First-principles data

r2SCAN+D3(BJ) predicts that C5H4N2Se2 in P21/m (biaxially strained by -1% in the (010) plane) has a longest distance from H to its first shell of neighbours of 1.085 Å and a strain normal to the (010) plane of 0.513 %.

HSE06 predicts that Mo2C in I4/mcm has a computed band gap of 0.00 eV. Experimentally, MoC0.5 (alloy, β, hexagonal, P63/mmc) has a band gap of 0 eV (a metal, no gap).

r2SCAN predicts that BTl3Al3Sb7 in R3m has a volume of 31.1 Å³/atom.

EAM (force field) gives FePtPdNi in Pmm2 (-2.4% biaxial strain in the (100) plane) a volume of 12.6 Å³/atom.

r2SCAN gives Ba6MoWO12 in R-3 (biaxially strained by +1% in the (10-10) plane) an energy relative to the unstrained cell of 1.199 meV/atom and a mean in-plane stress, positive in tension of 1.184 GPa.

SevenNet-l3i5 (machine-learned potential) gives neptunium (Np) in P4/nmm (biaxially strained by +1.2% in the (001) plane) a lowest optical phonon at the zone centre (negative if imaginary) of 38.93 cm⁻¹.

PET-OMat-S+D3(BJ) (machine-learned potential) predicts that Cu2CdSiTe4 in C2 has an energy relative to the I-42m order of 19.91 meV/atom.

LDA predicts that gold(II) fluoride (AuF2) in Cmce (remark: doubtful: a missing or small moment may come from starting with too little spin, or none) has a density of states within about 0.2 eV of the Fermi level of 0.481 states/eV per atom.

PBEsol predicts that LaLuSi2 in Amm2 has a lowest optical phonon at the zone centre (negative if imaginary) of 109.1 cm⁻¹.

rVV10 predicts that SnAt2 in R-3m has a lowest optical phonon at the zone centre (negative if imaginary) of 16.34 cm⁻¹.

HSE06+D3 predicts that In3GaTeSe2S in P1 has a volume of 29.7 Å³/atom.

LDA predicts that LaAsO3 in R3m (lattice parameters set to LuAsO3 values) has a computed smallest direct gap of 2.967 eV.

MACE-MPA-0 (machine-learned potential) gives Mn2Fe5Co in P4mm (remark: without LO-TO splitting) a top optical phonon of 237 cm-1.

r2SCAN predicts that Pb7Se3Te4 in R-3m (-1.6% strain applied along the [0001] axis) has a volume of 32.3 Å³/atom.

r2SCAN predicts that LaCsSeTe in R3m has a hole mass (harmonic mean over directions) of 0.632 m_e, a shear modulus (Hill average) of 16.58 GPa, a Young's modulus (Hill average) of 41.89 GPa, an elastic constant C11 of 53.67 GPa and an elastic constant C12 of 16.67 GPa.

optB86b-vdW predicts that barium magnesium tungstate (Ba2MgWO6) in I4/mmm has a computed band gap of 2.82 eV.